DFT results

Formula  System  Functional  Remark  Result
pristine TiN(100)  reaction [C4H3S]* + Mo(CO)6 → [C4H3S]Mo(CO)5* + CO at a full inhibitor layer of thiophene (bound by thiophene → C4H3S* + ½ H2; 3.9 per nm²), 1.78 nm² cell, gas at 10 Pa  transition-state theory on rev-vdW-DF2//r²SCAN+rVV10  not checked against measurements; other bonds change too; with estimated vibrations  base-10 logarithm of the reverse rate coefficient in s⁻¹ at 250 °C 12.8
bare (0001) face of ruthenium  reaction TiBr4 → TiBr4* (between the inhibitors) at a full inhibitor layer of (dimethylamino)trimethylsilane (bound by SiMe3(NMe2) → SiC5H14N* + ½ H2; 1.9 per nm²), 1.57 nm² cell, gas at 10 Pa  transition-state theory on rev-vdW-DF2//r²SCAN+rVV10  not checked against measurements; from a constrained structure, not a true saddle; other bonds change too; the inhibitors move aside, over an unknown barrier; the top may be a constrained point on the way into the layer; with estimated vibrations  base-10 logarithm of the reverse rate coefficient in s⁻¹ at 400 °C 0.7